Calculations on BaMnO2Se (Cmcm) with r2SCAN yield an EFG tensor eigenvalue Vzz for Se of 42.9 ×10²¹ V/m² and an EFG asymmetry parameter η at the Se site of 0.02.
With r2SCAN, we obtain for tetragonal In6Cu4Y (No. 121) a width of the photon-energy range with hyperbolic dispersion of 0.00 eV and an average interband ε₂ between 800 and 2500 nm of 50.
Calculations on Pd14PtAg (Amm2) with r2SCAN yield a magnetisation μ0M of 0.28 T and a spin polarization of the density of states at the Fermi level of -61 %.
With r²SCAN+rVV10, we obtain for monoclinic C7H6ClN5Zn (No. 14) a Cl quadrupolar coupling constant CQ (absolute value) of 24.6 MHz and a highest Cl NQR frequency of 12.4 MHz.
With r2SCAN, we obtain for the 193Ir Mössbauer spectrum of Rh4IrIn5 (P4/mmm) an Ir isomer shift relative to Ir metal of -1.52 mm/s.
With r2SCAN, we obtain for the 193Ir Mössbauer spectrum of Ti2Ta8Ir (C2/m) an Ir isomer shift relative to Ir metal of 1.38 mm/s.
Calculations on tetragonal Sr8P5Se (No. 82) with r²SCAN+rVV10 yield a reflectance at 450 nm of 35 %, a reflectance at 550 nm of 24 %, a reflectance at 633 nm of 20 % and a reflectance at 650 nm of 19 %.
With r²SCAN+U, we obtain for tetragonal Ti2Cu2La2Ra2O11 (No. 123) a computed energy gap of 1.08 eV.